Calculated properties

- ordered LiTa0.5Nb0.5O3 (C2/m, monoclinic): LDA cell volume per atom 11.4 Å³ per atom
- Sc2Ge2Se2S3 (P3m1, trigonal): rev-vdW-DF2 enthalpy of formation -1.16 eV per atom
- SnCO4 (I-4, tetragonal): revPBE lowest optical phonon frequency at Γ (imaginary shown as negative) 157.8 1/cm
- InGa2AlP4 (R3m): PBEsol enthalpy of formation -0.38 eV per atom
- ordered Sn0.75Si0.25 (P3m1, trigonal), -2% biaxial strain parallel to (0001): PBE elastic strain energy 9.254 meV atom⁻¹, mean in-plane stress (negative in compression) -2.058 GPa
- Rb4VS4 (P-43m, cubic), -1% biaxial strain parallel to (110): PBE net magnetization 0.11 Bohr magnetons per atom
- ScBN2 (P3m1, trigonal), under 4 GPa: GW (G0W0@PBE) theoretical electronic band gap 2.85 eV
- Mg2AgSn2 (I41/amd, tetragonal), +2.25% biaxial strain parallel to (100): PBEsol (remark: doubtful) elastic strain energy 5.780 meV atom⁻¹
- Ga3As2Sb (P3m1, trigonal), at the lattice parameters of In3As2Sb: PET-OMAD-S (machine-learned potential) modulus of rigidity (Hill average) 25.01 GPa, Hill Young's modulus EH 51.76 GPa, elastic tensor component C11 53.57 GPa, elastic tensor component C12 2.62 GPa, elastic tensor component C13 -0.40 GPa, elastic tensor component C33 56.17 GPa
- FeCoO4, two-dimensional (2D) nanosheet: r2SCAN vacuum work function 7.57 eV
- BaCa2F6 (P-3m1), P3m1 order with 33% unlike pairs: PET-MAD-S 1.6+D3(BJ) (machine-learned potential) cell volume per atom 15.4 Å³ per atom
- Bh CoPt: LDA net magnetization 1.07 Bohr magnetons per atom [observed: CoPt (tetragonal, P4/mmm): saturation moment per atom 1.18 μB (low temperature)]
- ordered CaCd3Si0.5Ge0.5 (P4mm, tetragonal), under uniaxial strain of -2.4% in the [001] direction, other dimensions fixed: MACE-MPA-0 (machine-learned potential) elastic strain energy 3.123 meV atom⁻¹, axial stress under uniaxial loading (tensile positive) -1.733 GPa
- ordered Sn0.125Si0.875 (Cm, monoclinic), +4.5% [100] uniaxial strain: PBEsol elastic strain energy 17.33 meV atom⁻¹, axial stress under uniaxial loading (tensile positive) 5.674 GPa
- ordered Cd0.25Zn0.75Te (P3m1, trigonal), +2.4% biaxial strain parallel to (0001): r2SCAN theoretical electronic band gap 1.45 eV
- rutile stannic oxide, under uniaxial strain of +3% in the [001] direction, other dimensions fixed: rigid-ion Morse (force field) elastic strain energy 13.41 meV atom⁻¹, axial stress under uniaxial loading (tensile positive) 11.61 GPa
- ordered Hf0.5Zr0.5S2, two-dimensional (2D) nanosheet, in-plane uniaxial ε = +1%, ⊥ shortest lattice translation: PBE resulting in-plane strain in the transverse direction -0.177 %
- ordered CuIn0.5Al0.5O2 (P-3m1, trigonal): AM05 theoretical minimum direct band gap 1.332 eV
- ordered W0.5Mo0.5O3 (P4mm, tetragonal), -1% biaxial strain parallel to (001): MACE-MPA-0 (machine-learned potential) elastic strain energy 3.472 meV atom⁻¹, mean in-plane stress (negative in compression) -3.723 GPa
- Cs4GaNbCl12 (R-3m, rhombohedral): PBEsol hole effective mass mh* harmonically averaged over directions 2.869 mₑ
- Cd2MnO4 (Fmmm, orthorhombic): PBE (remark: doubtful: it includes the strain energy of another functional's geometry) enthalpy of formation -1.15 eV per atom
- In3BN4 (P3m1, trigonal): GW (G0W0@PBE) theoretical minimum direct band gap 0.500 eV
- Cr3Mn3Pt2 (P-6m2, hexagonal), at the lattice parameters of Mo3Mn3Pt2: PBEsol (remark: doubtful) electronic density of states near the Fermi level (within about 0.2 eV) 1.101 states/eV per atom
- ReB4 (rhenium tetraboride) (Immm, orthorhombic), +2.25% (010) biaxial strain, out-of-plane dimension fixed: PBE mean distance to the closest neighbouring atom 1.886 angstrom, minimum first-shell distance around Re 2.223 angstrom, maximum distance from Re to its first-shell neighbors 2.332 angstrom
- Cu3S2Se (P-6m2, hexagonal), -4.5% (0001) biaxial strain, out-of-plane dimension fixed: PBEsol electronic density of states near the Fermi level (within about 0.4 eV) 0.253 states/eV per atom, elastic strain energy 61.41 meV atom⁻¹, mean in-plane stress (negative in compression) -13.89 GPa
- PbF2 (lead(II) fluoride) (P212121, orthorhombic), sheared by +2.25% between the [100] and [010] axes: PBEsol mean distance to the closest neighbouring atom 2.311 angstrom, minimum first-shell distance around Pb 2.303 angstrom, maximum distance from Pb to its first-shell neighbors 2.694 angstrom
- SnTaTe4 (P-6m2, hexagonal): LDA electronic density of states near the Fermi level (within about 0.2 eV) 0.847 states/eV per atom
- Na2PdC2 (P-3m1, trigonal): PBEsol electron effective mass m* 0.21 mₑ
- ZnTiCo6C2 (P4/mmm, tetragonal): MACE-MPA-0 (machine-learned potential) (remark: without LO-TO splitting) highest Γ-point phonon frequency 663 1/cm
- InTi2S4I (P4/mmm): PBEsol+SOC electronic density of states near the Fermi level (within about 0.2 eV) 0.771 states/eV per atom
- β-HGaO2, +2% biaxial strain parallel to (001): mBJ theoretical minimum direct band gap 5.107 eV [observed: HGaO2 (α, orthorhombic, Pnma): optical gap 5.27 eV (direct allowed, sol-gel film on quartz annealed at 300 C, UV-VIS absorption)]
- ZnCl2, sheet, -1% biaxial strain in its plane: HSE06@PBE electron affinity χ 2.89 eV